At the BEEF-vdW level, a neutral Fe-site vacancy in intermetallic FeNiZn2 (space group P4mm) (32 atoms per supercell) shows a density of states N(E) averaged over approximately EF ± 0.4 eV of 0.577 states/eV per atom, a spin polarization ratio near the Fermi energy of -26.62 %, a cell spin magnetic moment of 19.23 Bohr magnetons and a max. atomic spin moment ms of 2.471 Bohr magnetons.
According to DFT-PBEsol, O substituting for N (site 5 of 6) in HfNb3Mo2N6 (space group P3m1) (16.7% O) has a density of states N(E) averaged over approximately EF ± 0.4 eV of 0.407 states/eV per atom.
According to r²SCAN+SOC, intermetallic BaSrAg8Zn2 (space group P-6m2) has a density of states N(E) averaged over approximately EF ± 0.4 eV of 0.368 states/eV per atom and a SrAg4Zn–BaAg4Zn mixing energy (P-6m2 endmembers as reference) of 0.361 meV atom⁻¹.
According to DFT (r2SCAN), Pt incorporated on the Rh sublattice in intermetallic Zr6RhSn (space group Pm-3) (1 out of 4) has a density of states N(E) averaged over approximately EF ± 0.4 eV of 1.043 states/eV per atom.
At the DFT (r2SCAN) level, a neutral Ag-on-Ti antisite (site 1 of 2) in Ti3AgS6 (space group P-31c) (40-atom cell) shows a density of states N(E) averaged over approximately EF ± 0.4 eV of 0.456 states/eV per atom.
According to DFT (r2SCAN), a neutral Y-site vacancy (8-fold site) in intermetallic Y4Rh3Au (space group P4/mmm) (32 atoms per supercell) has a density of states N(E) averaged over approximately EF ± 0.4 eV of 0.522 states/eV per atom.
According to hybrid DFT (HSE06), Sc incorporated on the Zr sublattice in hafnium zirconium germanide Hf3Zr2Ge3 (space group P63/mcm) (1 out of 8) has a density of states N(E) averaged over approximately EF ± 0.4 eV of 0.369 states/eV per atom.
At the DFT (r2SCAN) level, Sn substituting for Sb in Hf3Sb (space group P1) (1 in 8) shows a density of states N(E) averaged over approximately EF ± 0.4 eV of 0.627 states/eV per atom.
According to HSEsol, TiAl3-type Pd3In has a density of states N(E) averaged over approximately EF ± 0.4 eV of 0.280 states/eV per atom.
At the DFT-PBEsol level, N substituting for C (site 1 of 2) in Hf4C3O (space group Cmmm) (1 in 12) shows a density of states N(E) averaged over approximately EF ± 0.4 eV of 0.231 states/eV per atom.
At the hybrid DFT (HSE06) level, Al incorporated on the Ge sublattice (site 1 of 6) in ordered Sn0.125Ge0.75Si0.125 (space group R3m) (1 out of 24) shows a density of states N(E) averaged over approximately EF ± 0.4 eV of 0.111 states/eV per atom.
According to optPBE-vdW, PdCu6 (space group P4/mmm) has a density of states N(E) averaged over approximately EF ± 0.4 eV of 0.299 states/eV per atom.
At the DFT (LDA) level, Se substituting for Si in 1T-SiTe2 (space group P-3m1) (11.1% Se) shows a density of states N(E) averaged over approximately EF ± 0.4 eV of 0.463 states/eV per atom.
At the r²SCAN+SOC level, a neutral Ag vacancy in Pt4AgZn5 (space group P4/mmm) (40-atom cell) shows a density of states N(E) averaged over approximately EF ± 0.4 eV of 0.232 states/eV per atom.
At the DFT (r2SCAN) level, a neutral O interstitial in CrMn2Pt (space group P4/mmm) (32-atom cell) shows a density of states N(E) averaged over approximately EF ± 0.4 eV of 0.959 states/eV per atom, a spin polarization ratio near the Fermi energy of 17.81 % and a max. atomic spin moment ms of 3.936 Bohr magnetons.
At the DFT-PBEsol level, a neutral Bi-site vacancy (next to 8 Bi and 4 Ca) in intermetallic Ca2InBi5 (space group I4/mmm) (32 atoms per supercell) shows a density of states N(E) averaged over approximately EF ± 0.4 eV of 0.498 states/eV per atom.
At the DFT (LDA) level, a neutral Al-site vacancy (next to 6 Ag and 6 Al) in intermetallic Ag4Al5 (space group C2/m) (27 atoms per supercell) shows a density of states N(E) averaged over approximately EF ± 0.4 eV of 0.285 states/eV per atom.
At the hybrid DFT (HSE06) level, Nb2CoRuAl (space group C2/c) shows a density of states N(E) averaged over approximately EF ± 0.4 eV of 0.505 states/eV per atom and a Nb2Co2Al–Nb2Ru2Al mixing energy (Immm endmembers as reference) of -15.69 meV atom⁻¹.
At the TM level, a neutral Sc vacancy in Sc3NiGa3Si2 (space group P31m) (27-atom cell) shows a density of states N(E) averaged over approximately EF ± 0.4 eV of 0.393 states/eV per atom.
At the DFT-PBEsol level, Sb incorporated on the Ge sublattice in L12 Fe3Ge (1 out of 8) shows a density of states N(E) averaged over approximately EF ± 0.4 eV of 1.004 states/eV per atom, a spin polarization ratio near the Fermi energy of -52.11 % and a max. atomic spin moment ms of 2.121 Bohr magnetons.
According to vdW-DF, MgSc2Zn (space group Fm-3m) has a density of states N(E) averaged over approximately EF ± 0.4 eV of 0.971 states/eV per atom.
At the vdW-DF2 level, CaZnSn (space group F-43m) shows a density of states N(E) averaged over approximately EF ± 0.4 eV of 0.132 states/eV per atom.
According to DFT-PBEsol, the scandium bismuth telluride Sc5BiTe4 (space group Immm) has a density of states N(E) averaged over approximately EF ± 0.4 eV of 0.689 states/eV per atom.
According to HSEsol, intermetallic Sr2Cu3ZnSn4 (space group P-4m2) has a density of states N(E) averaged over approximately EF ± 0.4 eV of 0.298 states/eV per atom.